First-principles data

Compound, Space group, Method, Theoretical min. direct gap [eV]
Cs3Gd2Cl9, P-3m1, r2SCAN+rVV10, 4.26